DFT results

Formula & System & Theory & Remark & log10(kf/s⁻¹) at 200 °C & log10(kf/s⁻¹) at 300 °C & log10(kf/s⁻¹) at 400 °C & lg(k_rev/s⁻¹) at 300 °C, site-normalised, unit coverages \\
\hline
the reaction HCOOH* → CHOH* + O* on Ru(0001) precovered with 9.8 CO per nm² & 1.02 nm² cell & harmonic transition-state theory on r2SCAN+rVV10//rev-vdW-DF2 & the same calculation in rev-vdW-DF2 missed its lab check on clean surfaces' barriers & -3.8 & -1.1 & 0.8 & -0.5 \\